DFT results

Calculations on CuSb₆O₁₆S₂ (P1̄) with r2SCAN+rVV10 yield an ionization potential of the 2D sheet of 7.13 eV, a monolayer electron affinity of 5.81 eV, a monolayer thickness excluding van der Waals radii of 8.84 angstrom, a bulk interlayer spacing of 9.15 angstrom and a minimum interatomic separation between neighbouring layers of 2.81 angstrom.
With r2SCAN+rVV10, we obtain for Te₂O₃F₃ (R3̄) an ionization potential of the 2D sheet of 7.55 eV, a monolayer electron affinity of 4.11 eV, a monolayer thickness excluding van der Waals radii of 3.08 angstrom, a layer strain upon isolation from the bulk of 1.0 %, a bulk interlayer spacing of 5.06 angstrom and a minimum interatomic separation between neighbouring layers of 2.75 angstrom.
Calculations on Ta₆O₁₉Te₂ (P6₃/m) with r2SCAN+rVV10 yield an ionization potential of the 2D sheet of 5.73 eV, a monolayer electron affinity of 2.10 eV, a monolayer thickness excluding van der Waals radii of 9.51 angstrom, a layer strain upon isolation from the bulk of 0.0 % and a bulk interlayer spacing of 10.29 angstrom.
With r2SCAN+rVV10, we obtain for Sn₂GaInS₅ (Cmc2₁) an ionization potential of the 2D sheet of 6.05 eV, a monolayer electron affinity of 4.14 eV, a monolayer thickness excluding van der Waals radii of 12.06 angstrom, a bulk interlayer spacing of 8.64 angstrom and a minimum interatomic separation between neighbouring layers of 3.17 angstrom.
With r2SCAN+rVV10, we obtain for TaSe₂ (Fmm2) an ionization potential of the 2D sheet of 5.69 eV, a monolayer electron affinity of 5.38 eV, a monolayer thickness excluding van der Waals radii of 3.35 angstrom, a bulk interlayer spacing of 6.58 angstrom and a minimum interatomic separation between neighbouring layers of 3.67 angstrom.
With r2SCAN+rVV10, we obtain for Sn₃TeS₈ (R3̄m) an ionization potential of the 2D sheet of 6.11 eV, a monolayer electron affinity of 5.14 eV, a monolayer thickness excluding van der Waals radii of 2.99 angstrom, a layer strain upon isolation from the bulk of -0.2 %, a bulk interlayer spacing of 6.01 angstrom and a minimum interatomic separation between neighbouring layers of 3.66 angstrom.
Calculations on AlSiTe₃ (P3̄1m) with r2SCAN+rVV10 yield an ionization potential of the 2D sheet of 5.62 eV, a monolayer electron affinity of 3.94 eV, a monolayer thickness excluding van der Waals radii of 3.53 angstrom, a layer strain upon isolation from the bulk of 0.0 %, a bulk interlayer spacing of 7.15 angstrom and a minimum interatomic separation between neighbouring layers of 4.13 angstrom.
Calculations on Pt2VS6 (P-1) with r2SCAN+rVV10 yield an ionization potential of the 2D sheet of 6.04 eV, a monolayer electron affinity of 5.87 eV, a net magnetic moment of the monolayer of 1 μB per formula unit, a monolayer thickness excluding van der Waals radii of 2.86 angstrom, a bulk interlayer spacing of 5.66 angstrom and a minimum interatomic separation between neighbouring layers of 3.51 angstrom.
With r2SCAN+rVV10, we obtain for CuSbS₂ (Pnma) an ionization potential of the 2D sheet of 4.96 eV, a monolayer electron affinity of 3.84 eV, a monolayer thickness excluding van der Waals radii of 5.43 angstrom, a bulk interlayer spacing of 7.44 angstrom and a minimum interatomic separation between neighbouring layers of 3.18 angstrom.
Calculations on MoWS₄ (Cmm2) with r2SCAN+rVV10 yield an ionization potential of the 2D sheet of 6.07 eV, a monolayer electron affinity of 4.23 eV, a monolayer thickness excluding van der Waals radii of 3.12 angstrom, a bulk interlayer spacing of 6.32 angstrom and a minimum interatomic separation between neighbouring layers of 3.58 angstrom.
Calculations on AlScPo₃ (Ama2) with r2SCAN+rVV10 yield an ionization potential of the 2D sheet of 4.70 eV, a monolayer electron affinity of 4.05 eV, a monolayer thickness excluding van der Waals radii of 8.59 angstrom, a bulk interlayer spacing of 11.87 angstrom and a minimum interatomic separation between neighbouring layers of 3.97 angstrom.
Calculations on Pb2MnBr6 (C2/m) with r2SCAN+U+rVV10 yield an ionization potential of the 2D sheet of 7.06 eV, a monolayer electron affinity of 3.65 eV, a net magnetic moment of the monolayer of 5 μB per formula unit, a monolayer thickness excluding van der Waals radii of 3.45 angstrom, a bulk interlayer spacing of 5.64 angstrom and a minimum interatomic separation between neighbouring layers of 3.54 angstrom.
With r2SCAN+rVV10, we obtain for Hf2TiSe6 (C2/m) an ionization potential of the 2D sheet of 5.69 eV, a monolayer electron affinity of 5.35 eV, a monolayer thickness excluding van der Waals radii of 3.16 angstrom, a layer strain upon isolation from the bulk of 0.0 %, a bulk interlayer spacing of 6.33 angstrom and a minimum interatomic separation between neighbouring layers of 3.83 angstrom.
Calculations on ZnSn2F6 (C2/m) with r2SCAN+rVV10 yield an ionization potential of the 2D sheet of 6.82 eV, a monolayer electron affinity of 2.82 eV, a monolayer thickness excluding van der Waals radii of 2.30 angstrom, a bulk interlayer spacing of 4.48 angstrom and a minimum interatomic separation between neighbouring layers of 2.89 angstrom.
Calculations on Pb₃P₂O₈ (C2/c) with r2SCAN+rVV10 yield an ionization potential of the 2D sheet of 5.55 eV, a monolayer electron affinity of 1.46 eV, a monolayer thickness excluding van der Waals radii of 4.73 angstrom, a bulk interlayer spacing of 6.71 angstrom and a minimum interatomic separation between neighbouring layers of 2.73 angstrom.
With r2SCAN+rVV10, we obtain for IrNa₂H₇ (C2/c) an ionization potential of the 2D sheet of 5.71 eV, a monolayer electron affinity of 0.58 eV, a monolayer thickness excluding van der Waals radii of 2.77 angstrom, a bulk interlayer spacing of 4.72 angstrom and a minimum interatomic separation between neighbouring layers of 2.64 angstrom.